Calculated properties

1. ZrTiSi4 (Amm2), (010) surface, 7.2 Å film: r2SCAN vacuum work function 4.42 eV
2. ReTe2 (rhenium ditelluride) (Pa-3): PBEsol (remark: doubtful) near-Fermi-level density of states (DOS, window half-width ≈ 0.4 eV) 1.024 states/eV per atom
3. silver gold oxide (AgAuO) (Cmme): B3LYP theoretical largest eigenvalue gap in the neighborhood of the Fermi level 1.986 eV, theoretical energy separation between the highest filled and lowest empty states 1.986 eV
4. SnGeO4 (P2): HSE06@PBE theoretical band-gap energy 3.81 eV
5. ordered Mg0.5Zn0.5Se (R-3m): revPBE+D3(BJ) electron band mass 0.22 m₀
6. rubidium indium telluride (RbInTe2), slab cut parallel to the (101) plane, ca. 8 Å thick, outermost rubidium exchanged for gold: HSEsol theoretical min. direct gap 2.031 eV
7. InN (indium mononitride): rSCAN theoretical band-gap energy 0.00 eV [expt.: band gap 0.7 eV (wurtzite, 298 K, approximate)]
8. hafnium cobalt silicide (HfCoSi) (F-43m), (110) slab, 10.2 Å thick: r²SCAN+rVV10 magnetic moment per atom 0.04 μB/atom
9. In2GaSn3 (I-4m2): r2SCAN enthalpy of formation 0.12 eV/atom
10. CrSe (chromium monoselenide) (P6_3/mmc), (11-20) slab, 5.5 Å thick: PBE (remark: not the ground state) near-Fermi-level density of states (DOS, window half-width ≈ 0.4 eV) 0.536 states/eV per atom, spin polarisation of the electronic states near the Fermi level 29.92 %, largest on-site spin moment 4.029 μB
11. theta-tantalum(III) nitride, neutral missing Ta atom (v_Ta), 36-atom simulation cell, N-rich chemical potentials: PBEsol E_form 1.09 eV
12. tetragonal palladium monosulfide, Se substituting for S (Se_S), 1-in-16 replacement: PET-MAD-S 1.6 (machine-learned potential) substitutional energy 0.27 eV
13. PtCuAl4 (R-3m): LAK near-Fermi-level density of states (DOS, window half-width ≈ 0.4 eV) 0.329 states/eV per atom
14. ordered Hf0.25Zr0.25Ti0.5O2 (P2), Nb substituting for Ti (Nb_Ti) (site 2 of 2), 1-in-4 replacement: revPBE net spin magnetisation per cell 0.999 μB, largest on-site spin moment 0.357 μB
15. Ca3Zn6As3BiP2 (P31m): PET-OMat-S (machine-learned potential) mean atomic volume 21.8 Å^3/atom
16. CoPtGeSi (P2_1): PBE length of lattice vector a 4.891 Å, lattice parameter b 4.598 Å, cell parameter along the c axis 5.008 Å, mass density 10.62 g/cm3, average distance from each atom to its closest neighbor 2.400 Å, interaxial angle β in the conventional cell 99.85 degrees
17. scheelite calcium wolframate, neutral missing Ca atom (v_Ca), supercell size: 24 atoms, reference: pure elements: PBE E_form 10.69 eV
18. TiAl (titanium monoaluminide) (P-6m2), (11-20) slab, 7.1 Å thick: PBE vacuum work function 3.27 eV
19. Ba2OS (R-3m), neutral O self-interstitial (O_i), supercell size: 28 atoms, reference: pure elements: optB88-vdW (remark: doubtful: it includes the strain energy of another functional's geometry) E_form -1.02 eV
20. gallium indium oxide (GaInO3) (R-3), (0001) slab, 4.7 Å thick: r2SCAN theoretical band-gap energy 1.77 eV [expt.: bulk GaInO3 (β-Ga2O3 type, C2/m): band gap 3.3 eV (approximate)]
21. orthorhombic tungsten(IV) telluride, two-dimensional crystal, number of layers: 1: PBE+D3(BJ) average distance from each atom to its closest neighbor 2.742 Å, vertical height h between the lowest and highest atoms 4.187 Å, length of lattice vector a 3.443 Å, lattice parameter b 6.256 Å
22. HfSiC2 (R3m), (11-20) surface, 6.6 Å film: PBEsol IP 3.87 eV
23. intermetallic NiCuAl2(110) surface (P4/mmm), 4.1 Å thick: PBEsol specific surface energy 1.51 J m⁻²
24. niobium molybdenum sulfide (NbMoS4) (Pmmn): PET-MAD-S 1.6 (machine-learned potential) (remark: doubtful: it includes the strain energy of another functional's geometry) enthalpy of formation -1.11 eV/atom